Relaxed structures from a DFT study of Na on Cd's site at the Te core of the 30° Shockley partial in CdTe (F-43m)

They can include metastable forms and reference structures, such as a clean host or a free molecule. Learned potentials proposed many of the starting structures, and made any amorphous part.

The defect in the dipole's cell (Cd287NaTe288, charge +1), relaxed in r2SCAN:
576
Lattice="24.8616 -22.7179 1.0841 23.4425 22.7179 -1.3517 0 0 18.5481" pbc="T T T"
Cd 33.161 11.832 -0.66
Cd 17.097 11.779 -0.56
Te 17.131 14.639 -0.555
Te 27.871 7.08 -0.458
Cd 22.481 7.995 -0.456
Cd 30.527 8.046 -0.529
Te 22.48 10.841 -0.492
Te 30.501 10.872 -0.546
Cd 25.154 11.795 -0.489
Te 25.181 14.636 -0.46
Cd 19.823 15.562 -0.473
Cd 27.857 15.597 -0.501
Cd 27.94 4.249 -0.365
Te 19.888 18.413 -0.387
Te 27.913 18.435 -0.411
Cd 22.582 19.373 -0.363
Cd 25.475 0.463 -0.153
Te 30.861 -0.506 -0.141
Cd 33.473 0.515 -0.14
Te 14.623 -0.729 0.007
Te 20.364 -4.27 0.124
Cd 31.099 -3.345 0.097
Te 36.62 -4.199 0.196
Cd 36.6 -7.086 0.313
Te 17.767 -8.051 0.364
Cd 14.971 -3.559 0.396
Cd 12.396 -7.219 0.639
Cd 39.331 -3.384 0.605
Te 9.704 -8.067 0.751
Te 12.333 -4.409 0.824
Cd 7.16 -3.366 0.858
Te 39.59 -0.506 0.915
Te 47.599 -0.501 0.861
Cd 44.948 0.462 0.92
Te 7.254 -0.521 1.131
Cd 4.599 0.487 1.142
Te 4.844 3.319 1.335
Cd 7.549 4.272 1.303
Cd 39.949 4.367 1.327
Te 7.667 7.121 1.424
Te 39.929 7.168 1.413
Cd 10.395 8.031 1.5
Cd 37.227 0.755 1.565
Te 37.247 3.51 1.639
Cd 34.53 8.117 1.632
Cd 13.068 11.804 1.629
Te 15.764 7.062 1.71
Te 34.525 10.928 1.652
Te 13.291 3.11 1.82
Te 31.89 7.11 1.786
Cd 18.438 7.992 1.812
Te 18.45 10.846 1.765
Te 26.495 10.852 1.831
Cd 21.131 11.78 1.824
Cd 29.162 11.816 1.783
Te 21.163 14.628 1.845
Te 29.172 14.647 1.82
Te 21.227 3.287 1.918
Cd 15.849 4.212 1.9
Cd 31.924 4.289 1.866
Te 23.842 7.062 1.87
Cd 26.511 8.016 1.86
Cd 23.845 15.58 1.862
Te 23.908 18.422 1.947
Cd 26.593 19.393 1.924
Te 29.297 3.291 1.959
Cd 23.903 4.221 1.956
Te 18.664 -0.495 2.109
Cd 21.362 0.452 2.107
Te 26.847 -0.495 2.164
Te 34.859 -0.5 2.189
Cd 29.498 0.466 2.158
Cd 24.396 -18.447 2.44
Te 24.378 -4.261 2.367
Te 32.492 -4.258 2.43
Cd 18.994 -3.324 2.417
Cd 27.048 -3.327 2.357
Cd 13.678 0.412 2.441
Te 21.713 -19.428 2.516
Te 24.476 -15.613 2.524
Cd 27.164 -14.662 2.487
Te 27.182 -11.819 2.513
Cd 29.869 -10.882 2.525
Te 21.789 -8.039 2.54
Te 29.853 -8.032 2.482
Cd 24.461 -7.096 2.472
Cd 32.539 -7.119 2.538
Cd 35.183 -3.369 2.478
Cd 19.177 -14.633 2.624
Te 35.238 -11.824 2.621
Cd 21.828 -10.869 2.566
Te 37.947 -8.037 2.648
Te 19.152 -11.814 2.67
Cd 16.426 -7.151 2.704
Te 16.372 -4.329 2.698
Cd 40.646 -7.151 2.846
Cd 13.774 -10.895 2.869
Te 40.701 -4.284 2.924
Te 13.758 -8.082 2.952
Cd 43.416 -3.369 3.018
Cd 8.404 -7.115 3.097
Te 8.421 -4.291 3.198
Cd 11.082 -3.297 3.172
Te 43.596 -0.52 3.229
Cd 40.983 0.506 3.239
Te 3.26 -0.484 3.435
Cd 8.609 0.622 3.4
Te 11.169 -0.505 3.45
Cd 0.61 0.481 3.463
Te 41.181 3.309 3.628
Te 8.972 3.411 3.632
Cd 38.589 8.095 3.747
Cd 11.778 4.203 3.915
Te 11.698 7.063 3.87
Te 35.898 7.205 3.94
Cd 35.849 4.41 3.97
Cd 14.395 7.963 4.028
Te 14.407 10.839 3.962
Cd 33.175 11.847 3.985
Te 19.821 7.083 4.144
Cd 30.532 8.049 4.108
Te 22.481 10.855 4.148
Te 30.514 10.875 4.092
Cd 17.089 11.767 4.08
Te 17.127 14.629 4.083
Cd 27.849 15.606 4.147
Te 17.286 3.293 4.206
Te 33.277 3.32 4.19
Te 27.876 7.08 4.178
Cd 22.497 8.015 4.187
Cd 25.156 11.803 4.152
Te 25.174 14.641 4.181
Cd 19.819 15.555 4.165
Te 19.886 18.407 4.25
Te 27.896 18.44 4.238
Te 25.285 3.294 4.284
Cd 19.943 4.249 4.27
Cd 27.941 4.249 4.268
Cd 22.581 19.369 4.273
Te 22.796 -0.481 4.421
Te 30.86 -0.505 4.488
Cd 25.461 0.463 4.451
Cd 33.472 0.515 4.494
Cd 17.56 0.493 4.564
Cd 28.385 -18.437 4.74
Te 20.354 -4.257 4.737
Te 28.418 -4.261 4.685
Cd 23.014 -3.306 4.671
Cd 31.095 -3.342 4.73
Te 25.696 -19.406 4.759
Cd 20.425 -18.446 4.841
Te 28.49 -15.597 4.807
Cd 23.155 -14.657 4.847
Cd 31.193 -14.666 4.823
Te 31.211 -11.812 4.849
Cd 25.838 -10.877 4.828
Te 25.81 -8.037 4.792
Cd 28.488 -7.105 4.791
Te 36.618 -4.202 4.834
Te 14.955 -0.541 4.771
Te 20.475 -15.619 4.932
Te 23.159 -11.823 4.879
Cd 33.905 -10.892 4.937
Te 33.911 -8.025 4.87
Cd 20.436 -7.088 4.853
Cd 17.811 -10.893 5.002
Te 17.785 -8.075 5.006
Cd 36.598 -7.088 4.95
Cd 15.029 -3.343 5.028
Te 15.128 -11.812 5.172
Cd 39.33 -3.385 5.243
Cd 12.416 -7.127 5.286
Te 9.736 -8.054 5.401
Te 12.399 -4.318 5.431
Cd 7.125 -3.284 5.522
Te 47.584 -0.504 5.507
Te 39.589 -0.507 5.552
Cd 44.937 0.462 5.562
Te 7.241 -0.449 5.653
Cd 4.602 0.516 5.752
Cd 12.458 0.325 5.957
Te 4.882 3.343 5.954
Cd 7.607 4.276 5.967
Cd 39.948 4.362 5.963
Te 7.656 7.124 6.07
Te 39.932 7.163 6.05
Cd 37.225 0.754 6.202
Te 13.034 3.168 6.245
Cd 10.38 7.981 6.204
Te 37.244 3.509 6.276
Cd 34.534 8.117 6.27
Te 34.534 10.927 6.293
Cd 13.064 11.8 6.266
Te 15.734 6.973 6.36
Te 31.895 7.112 6.424
Te 18.431 10.814 6.404
Cd 29.173 11.824 6.417
Cd 15.743 4.083 6.46
Cd 31.927 4.291 6.502
Te 23.865 7.084 6.509
Cd 18.403 7.951 6.453
Cd 26.532 8.032 6.498
Te 26.505 10.866 6.468
Cd 21.111 11.764 6.464
Te 21.152 14.615 6.485
Te 29.179 14.654 6.456
Cd 23.833 15.575 6.503
Te 21.307 3.297 6.592
Te 29.3 3.294 6.593
Cd 23.963 4.251 6.612
Te 23.897 18.418 6.589
Cd 26.577 19.401 6.564
Te 18.913 -0.497 6.849
Te 26.843 -0.487 6.778
Te 34.855 -0.499 6.825
Cd 21.546 0.468 6.784
Cd 29.495 0.468 6.785
Te 24.376 -4.255 6.991
Cd 27.045 -3.318 6.989
Cd 24.385 -18.443 7.081
Cd 27.155 -14.652 7.123
Te 29.847 -8.026 7.117
Cd 24.459 -7.091 7.104
Te 32.486 -4.25 7.066
Cd 35.18 -3.368 7.115
Cd 19.01 -3.323 7.065
Te 21.705 -19.427 7.155
Te 24.469 -15.609 7.162
Te 27.173 -11.81 7.15
Cd 21.829 -10.862 7.199
Cd 29.859 -10.876 7.158
Te 21.788 -8.033 7.168
Cd 32.532 -7.11 7.172
Cd 19.181 -14.641 7.262
Te 35.244 -11.862 7.256
Te 19.159 -11.824 7.309
Te 37.944 -8.044 7.284
Cd 16.437 -7.129 7.325
Te 16.392 -4.325 7.306
Cd 13.775 -10.875 7.5
Cd 40.644 -7.156 7.483
Te 13.767 -8.064 7.58
Te 40.7 -4.288 7.561
Cd 8.402 -7.084 7.724
Cd 43.416 -3.373 7.655
Cd 11.083 -3.23 7.74
Te 8.426 -4.266 7.822
Te 43.59 -0.523 7.87
Cd 40.978 0.505 7.879
Cd 8.617 0.45 7.974
Te 3.27 -0.476 8.055
Cd 0.618 0.482 8.098
Te 11.196 -0.5 8.267
Te 8.91 3.301 8.293
Te 41.177 3.308 8.267
Cd 38.59 8.094 8.381
Cd 11.668 4.091 8.528
Te 11.696 6.988 8.531
Cd 35.849 4.41 8.609
Te 35.899 7.206 8.58
Te 14.4 10.825 8.594
Cd 33.183 11.861 8.618
Cd 14.377 7.951 8.656
Cd 30.545 8.06 8.747
Te 30.523 10.886 8.729
Cd 17.084 11.76 8.715
Te 17.124 14.623 8.72
Te 17.216 3.223 8.783
Te 33.276 3.322 8.83
Te 19.812 7.059 8.774
Te 27.89 7.093 8.817
Cd 22.486 8.004 8.819
Te 22.477 10.848 8.783
Cd 25.152 11.801 8.787
Te 25.175 14.641 8.817
Cd 19.816 15.553 8.803
Cd 27.85 15.608 8.779
Te 14.883 -0.604 8.929
Te 25.324 3.3 8.935
Cd 19.864 4.213 8.868
Cd 27.971 4.264 8.913
Te 19.884 18.405 8.889
Te 27.903 18.443 8.869
Cd 22.579 19.37 8.915
Te 22.899 -0.488 9.107
Te 30.851 -0.499 9.125
Cd 25.544 0.472 9.112
Cd 33.466 0.516 9.129
Cd 17.454 0.374 9.162
Te 28.41 -4.254 9.321
Cd 23.036 -3.318 9.316
Te 25.706 -19.403 9.386
Cd 28.4 -18.432 9.351
Te 28.482 -15.591 9.44
Te 25.804 -8.028 9.43
Cd 28.483 -7.099 9.428
Te 20.381 -4.271 9.383
Cd 31.089 -3.337 9.368
Cd 20.418 -18.443 9.48
Cd 23.153 -14.649 9.485
Cd 31.175 -14.647 9.462
Te 23.155 -11.815 9.517
Te 31.207 -11.797 9.481
Cd 25.834 -10.868 9.469
Te 33.91 -8.02 9.498
Cd 20.448 -7.096 9.495
Te 36.618 -4.2 9.469
Te 20.474 -15.617 9.575
Cd 17.815 -10.897 9.636
Cd 33.904 -10.884 9.553
Te 17.794 -8.081 9.627
Cd 36.598 -7.086 9.586
Cd 15.071 -3.271 9.654
Te 15.131 -11.812 9.8
Cd 12.424 -7.097 9.909
Cd 39.33 -3.386 9.879
Te 9.745 -8.04 10.022
Te 12.423 -4.297 10.013
Te 47.589 -0.503 10.143
Cd 7.133 -3.279 10.152
Te 39.588 -0.508 10.193
Cd 44.941 0.462 10.198
Te 7.228 -0.445 10.312
Cd 4.591 0.518 10.38
Te 4.857 3.346 10.588
Cd 7.571 4.286 10.586
Cd 39.948 4.365 10.603
Te 7.645 7.133 10.695
Te 39.931 7.166 10.688
Cd 37.224 0.752 10.84
Te 13.108 3.192 10.839
Cd 10.36 8.016 10.812
Te 37.246 3.507 10.914
Cd 34.535 8.124 10.908
Te 34.532 10.936 10.931
Cd 13.067 11.801 10.901
Cd 15.773 4.172 11.029
Te 15.755 7.037 10.993
Te 18.443 10.836 11.04
Cd 29.177 11.835 11.049
Cd 13.449 0.315 11.106
Cd 31.934 4.297 11.145
Te 23.864 7.088 11.143
Te 31.897 7.117 11.065
Cd 18.433 7.978 11.082
Cd 26.531 8.037 11.132
Te 26.509 10.872 11.103
Cd 21.124 11.776 11.099
Te 21.161 14.626 11.122
Te 29.19 14.666 11.089
Cd 23.843 15.581 11.139
Te 21.289 3.304 11.194
Te 29.308 3.298 11.243
Cd 23.949 4.253 11.233
Te 23.909 18.423 11.228
Cd 26.594 19.395 11.198
Te 18.932 -0.507 11.436
Cd 21.556 0.482 11.404
Cd 29.514 0.472 11.44
Te 26.865 -0.486 11.457
Te 34.851 -0.498 11.46
Te 24.381 -4.256 11.649
Cd 27.05 -3.32 11.636
Cd 24.383 -18.441 11.702
Te 32.485 -4.252 11.7
Cd 35.178 -3.366 11.749
Cd 19.038 -3.323 11.702
Te 21.705 -19.428 11.787
Te 24.47 -15.607 11.797
Cd 27.157 -14.65 11.764
Te 27.174 -11.808 11.787
Cd 21.829 -10.864 11.843
Cd 29.86 -10.872 11.798
Te 21.789 -8.035 11.818
Te 29.846 -8.023 11.753
Cd 24.461 -7.092 11.752
Cd 32.533 -7.113 11.808
Cd 19.179 -14.633 11.903
Te 35.239 -11.837 11.878
Te 37.945 -8.042 11.918
Cd 16.449 -7.155 11.946
Te 16.421 -4.347 11.9
Te 19.154 -11.816 11.955
Cd 13.778 -10.887 12.128
Cd 40.644 -7.155 12.119
Te 13.775 -8.075 12.193
Te 40.7 -4.287 12.197
Cd 8.419 -7.081 12.344
Cd 43.415 -3.37 12.293
Cd 11.128 -3.276 12.331
Te 8.453 -4.256 12.448
Te 43.596 -0.521 12.509
Cd 40.984 0.508 12.516
Cd 8.62 0.615 12.547
Te 3.266 -0.481 12.687
Te 11.201 -0.473 12.692
Cd 0.613 0.48 12.739
Te 41.182 3.311 12.905
Te 8.94 3.401 12.909
Cd 38.592 8.099 13.02
Cd 11.73 4.228 13.079
Te 11.687 7.088 13.147
Cd 35.853 4.412 13.246
Te 35.902 7.207 13.215
Te 14.406 10.851 13.234
Cd 14.387 7.978 13.301
Cd 33.177 11.867 13.258
Te 17.248 3.301 13.371
Te 19.823 7.085 13.414
Cd 30.538 8.063 13.385
Te 22.488 10.86 13.42
Te 30.519 10.891 13.366
Cd 17.091 11.771 13.354
Cd 25.163 11.808 13.425
Te 17.129 14.632 13.357
Cd 19.821 15.558 13.441
Cd 27.863 15.608 13.418
Te 15.024 -0.611 13.538
Te 33.281 3.321 13.47
Cd 19.911 4.246 13.491
Te 27.883 7.092 13.454
Cd 22.499 8.018 13.457
Te 25.187 14.648 13.454
Te 19.887 18.409 13.526
Te 27.919 18.447 13.514
Te 25.297 3.3 13.57
Cd 27.949 4.261 13.55
Cd 22.582 19.371 13.55
Cd 17.565 0.503 13.698
Te 22.853 -0.481 13.764
Te 30.862 -0.502 13.775
Cd 25.507 0.472 13.763
Cd 33.476 0.516 13.773
Te 25.683 -19.405 14.018
Cd 28.366 -18.429 13.976
Te 20.368 -4.267 14.042
Te 28.419 -4.259 13.964
Cd 23.028 -3.311 13.963
Cd 31.097 -3.341 14.008
Cd 20.426 -18.444 14.118
Te 28.488 -15.591 14.079
Cd 23.155 -14.655 14.124
Cd 31.187 -14.653 14.108
Te 31.209 -11.801 14.118
Cd 25.839 -10.876 14.111
Te 25.81 -8.035 14.072
Te 33.911 -8.022 14.134
Cd 20.443 -7.096 14.138
Cd 28.488 -7.103 14.07
Te 36.617 -4.199 14.103
Te 20.475 -15.617 14.213
Te 23.158 -11.82 14.157
Cd 33.907 -10.889 14.195
Cd 36.598 -7.085 14.22
Cd 15.07 -3.339 14.195
Cd 17.81 -10.881 14.281
Te 17.781 -8.061 14.281
Te 15.129 -11.806 14.438
Cd 12.433 -7.148 14.521
Cd 39.329 -3.384 14.515
Te 12.447 -4.332 14.601
Te 9.742 -8.029 14.66
Cd 7.158 -3.331 14.794
Te 39.59 -0.506 14.827
Te 47.597 -0.503 14.788
Cd 44.947 0.462 14.838
Te 7.297 -0.475 14.878
Cd 12.847 0.492 14.89
Cd 4.623 0.49 14.986
Te 4.828 3.326 15.2
Cd 7.523 4.294 15.208
Cd 39.952 4.368 15.239
Te 7.668 7.134 15.337
Te 39.932 7.169 15.326
Te 13.036 3.249 15.364
Cd 37.229 0.757 15.48
Cd 10.404 8.007 15.521
Cd 34.533 8.118 15.542
Cd 13.063 11.81 15.544
Te 37.249 3.511 15.552
Cd 15.691 4.144 15.577
Te 15.736 7.023 15.632
Te 34.531 10.93 15.562
Te 31.893 7.113 15.699
Cd 18.41 7.969 15.718
Te 18.443 10.83 15.677
Te 26.52 10.879 15.74
Cd 21.123 11.772 15.737
Cd 29.188 11.86 15.687
Te 29.228 14.698 15.725
Te 21.256 3.296 15.843
Cd 31.926 4.292 15.779
Te 23.86 7.081 15.78
Cd 26.528 8.041 15.77
Te 21.163 14.623 15.758
Cd 23.844 15.58 15.776
Cd 26.589 19.405 15.835
Te 29.299 3.293 15.874
Cd 23.925 4.243 15.875
Te 23.91 18.423 15.862
Te 18.823 -0.518 16.059
Te 26.849 -0.49 16.096
Te 34.861 -0.499 16.102
Cd 21.481 0.47 16.059
Cd 29.5 0.468 16.078
Te 24.383 -4.26 16.284
Te 32.491 -4.254 16.339
Cd 27.053 -3.323 16.274
Te 21.71 -19.427 16.428
Cd 24.392 -18.445 16.353
Te 24.474 -15.611 16.436
Cd 27.161 -14.66 16.405
Te 27.181 -11.817 16.427
Cd 29.867 -10.88 16.438
Te 29.852 -8.029 16.392
Cd 24.462 -7.097 16.39
Cd 32.538 -7.115 16.445
Cd 19.002 -3.351 16.357
Cd 35.184 -3.368 16.388
Cd 19.179 -14.631 16.54
Te 35.241 -11.838 16.52
Cd 21.83 -10.866 16.48
Te 21.788 -8.036 16.457
Te 19.154 -11.813 16.591
Te 37.946 -8.033 16.555
Cd 16.427 -7.116 16.593
Te 16.346 -4.293 16.561
Cd 13.777 -10.884 16.768
Te 13.761 -8.068 16.84
Cd 40.645 -7.149 16.756
Te 40.7 -4.282 16.833
Cd 43.416 -3.369 16.928
Cd 8.458 -7.009 16.987
Cd 11.34 -3.295 16.989
Te 8.582 -4.166 17.082
Te 43.594 -0.52 17.143
Cd 40.982 0.508 17.151
Te 3.311 -0.473 17.325
Cd 7.952 0.711 17.303
Te 12.066 -0.53 17.424
Cd 0.648 0.479 17.371
Te 8.804 3.297 17.514
Te 41.182 3.311 17.541
Cd 38.589 8.101 17.656
Te 11.704 7.006 17.802
Cd 35.85 4.413 17.882
Te 35.899 7.208 17.852
Cd 14.332 7.986 17.926
Te 14.415 10.858 17.869
Te 17.118 3.336 18.022
Na 11.725 3.938 17.956
Te 19.802 7.058 18.046
Te 33.278 3.32 18.103
Cd 19.831 4.212 18.128
Te 25.286 3.29 18.203
Cd 17.491 0.583 18.264
Te 22.811 -0.488 18.397
Cd 28.404 -18.45 18.635
Te 28.421 -4.263 18.6
Cd 23.027 -3.316 18.592
Te 25.707 -19.406 18.663
Te 28.495 -15.608 18.716
Cd 31.191 -14.662 18.74
Cd 25.841 -10.879 18.745
Te 25.813 -8.038 18.707
Cd 28.492 -7.107 18.705
Cd 20.426 -18.445 18.755
Te 20.476 -15.618 18.848
Cd 23.156 -14.656 18.761
Te 23.16 -11.822 18.793
Te 31.215 -11.808 18.758
Cd 33.912 -10.886 18.832
Te 33.913 -8.02 18.774
Cd 20.435 -7.104 18.777
Cd 17.804 -10.874 18.912
Te 15.125 -11.804 19.078
